Simulation summary

RPBE predicts that Mo$_2$C in Pbcn, orthorhombic (isotypic with ζ-Fe$_2$N, a < c < b, shear on (010) toward [100], fully relaxed except for the applied shear) (remark: not checked against measurements; in r2SCAN an instability sets in before the peak) has a critical engineering shear strain at the stress peak of 24.5 %.

DFT (r2SCAN) predicts that ZrO$_2$ in P2$_1$/c, monoclinic (monoclinic baddeleyite phase, a < b < c, β = 99°, sheared on the (011) plane in the [100] direction, other stresses relaxed to zero) (remark: not checked against measurements; the functionals may not fail in the same way; the crystal gives way abruptly) has a critical engineering shear strain at the stress peak of 14 %.

DFT (r2SCAN) predicts that BaF$_2$ in Fm-3m, cubic (fluorite phase, (001)[110] shear deformation with the remaining strain components free to relax) (remark: not checked against measurements; in r2SCAN an instability sets in before the peak) has a critical engineering shear strain at the stress peak of 28 %.

RPBE gives Mo$_3$Si in Pm-3n, cubic (Cr$_3$Si-type, (001)[110] shear, other stress components relaxed) (remark: not checked against measurements) a critical engineering shear strain at the stress peak of 28 %.

DFT (r2SCAN) gives W$_5$Si$_3$ in I4/mcm, tetragonal (W$_5$Si$_3$-type, (010)[001] shear, other stress components relaxed) (remark: not checked against measurements) a critical engineering shear strain at the stress peak of 22.6 %.

RPBE gives SiO$_2$ in P4$_1$2$_1$2, tetragonal (low cristobalite, (011)[100] shear, all other stress components relaxed) (remark: not checked against measurements; in r2SCAN an instability sets in before the peak; the crystal gives way abruptly) a critical engineering shear strain at the stress peak of 42 %.

RPBE predicts that CrSi$_2$ in P6$_2$22, hexagonal (C40 crystal, shear plane (11-21), shear direction [1-100], cell otherwise free to relax) (remark: not checked against measurements) has a critical engineering shear strain at the stress peak of 21 %.

RPBE predicts that CuPd in Pm-3m (in shear on (110) along [1-11], other stresses relaxed) (remark: not checked against measurements; so low a stress is rough, and there may be a later peak; in r2SCAN an instability sets in before the peak) has a critical engineering shear strain at the stress peak of 9.6 %.

rev-vdW-DF2 gives BN in P6$_3$/mmc, hexagonal (layered hexagonal structure, (10-10)[-12-10] shear, other stresses relaxed) (remark: not checked against measurements; in r2SCAN+rVV10 an instability sets in before the peak) a critical engineering shear strain at the stress peak of 38.5 %.